hexagonal lanthana, scandium substitutional on lanthanum (Sc_La), with the pure elements as reservoirs | rev-vdW-DF2 with HSE06 band edges (remark: not checked against measurements) | formation energy with the Fermi level at midgap 0.34 eV | ground-state defect charge for EF − EV = Eg/2 0.00 e
amorphous In-Ga-Zn oxide (In:Ga:Zn = 10:1:1), O atom (bonded to 2 In and 2 Zn; 3.34 Å from the defect) at interstitial H (charge -1; as a hydroxyl; nearest metals Zn at 2.5 Å, In at 2.6 Å, In at 2.7 Å, In at 3.4 Å and In at 3.6 Å) | HSE06 on r2SCAN geometries (remark: such values missed their lab check; a learned potential made the glass; it may ionize in a larger cell; metals trap two of the electrons, and in HSE06 such forms are almost never as stable as charge +1; includes a lasting rearrangement of the glass) | ¹⁷O QCC (C_Q) 2.19 MHz
alpha-quartz SiO2 (P3221), B on Si's site next to interstitial F, charge -1, C1 symmetry, local vibrational mode: the 2nd highest of 4 | RPBE at r2SCAN's lattice (remark: its lab check passed, but had no case like this) | vibrational frequency in the harmonic approximation 1305 cm⁻¹
clean molybdenum (110) surface, ordered monolayer of the carboxylic acid C12H24O2 (R-COOH → RCOO* + ½ H2, R = undecyl), 4.77 molecules per nm², 1 per cell | rev-vdW-DF2 (remark: a carboxylate has bent over, and binds through its carbon too) | tail gauche bond count 0 per cell | average number of molecule–surface bonds 6 per molecule | mean bond length between adsorbate O and surface Mo 2.17 Å | mean bond length between adsorbate C and surface Mo 2.45 Å
[Bi(C3H4N2)(OH)(H2O)5]²⁺ complex in water, distorted pentagonal bipyramidal, singlet, ligand bound by 1 ring N, protonated at ring N; ligand, in any protonation state: imidazole | B3LYP-D4/C-PCM with no outer waters | highest harmonic vibrational frequency 3839 cm⁻¹
bare Cu(111), bis(ethylcyclopentadienyl)ruthenium adsorbed on a full inhibitor layer of CF3COOH (bound by CF3COOH → C2O2F3* + ½ H2; 6.1 per nm²), 1.48 nm² cell, gas at 10 Pa | transition-state theory on rev-vdW-DF2//r2SCAN+rVV10 (remark: not checked against measurements; the adsorbed precursor is ionized, so this holds only at about one per cell; with estimated vibrations) | log10(θ) at adsorption-desorption equilibrium for the intact molecule, 250 °C, reactions ignored -6.8
amorphous In-Ga-Zn-O (In:Ga:Zn = 2:2:1), Ga atom (bonded to 4 O; 2.29 Å from the defect) at interstitial H (charge -1; as a hydroxyl; nearest metals Ga at 2.3 Å, In at 2.6 Å, In at 2.7 Å, Ga at 2.7 Å and In at 2.9 Å) | r2SCAN (remark: not checked against measurements; a learned potential made the glass; the structure isn't a minimum in HSE06; metals trap two of the electrons, and in HSE06 such forms are almost never as stable as charge +1; without the cell's charged background, about 0.2 eV higher per unit of positive charge; with the core hole its sign may differ) | initial-state ΔBE(Ga 1s) vs. the Ga mean in the defect-free film 0.18 eV | Ga 1s BE shift (initial state only, same atom, defective minus pristine) 0.14 eV
O vacancy near the amorphous HfO2/amorphous InGa3Zn2O8 interface, 3.0 Å into the amorphous HfO2 from interface 2, at a site bonded to 3 Hf | HSE06 (remark: one site in one model; one charge is only metastable; not converged with the cell's size; a lower structure may be missing; this method missed its lab check; includes rebonding) | mass-weighted distortion ΔQ (+2/0) 20.9 amu^½ Å